Simulation summary

At the r²SCAN+U level, MgMnWO6 (space group P4_2nm, tetragonal) shows an average spin moment per Mn atom including induced moments of 3 μ_B.
According to r2SCAN meta-GGA, Ge7Si25 (space group P1, triclinic) has a band gap pressure coefficient of -17.0 meV/GPa, a calculated V(dE_g/dV) of 1.55 eV, a calculated rate of change of the minimum vertical gap with the natural logarithm of volume of 1.62 eV and a bulk modulus (K) of 91.6 GPa.
At the r²SCAN+U level, Mn2AsO6 (space group P321, trigonal) shows a density of 5.38 g/cm³.
At the r2SCAN meta-GGA level, Mn4Se2S3 (space group C2/m, monoclinic) shows a magnetic moment per atom of 0.00 Bohr magnetons per atom.